Calculations on the gas-phase reaction ZrCl2Br⁻ → ZrClBr⁻ + Cl with ωB97M-V//ωB97X-D3(BJ) (remark: not checked against measurements; a ground state's spin is unsure; spin-contaminated) yield a ΔE_diss(0 K) of 5.11 eV.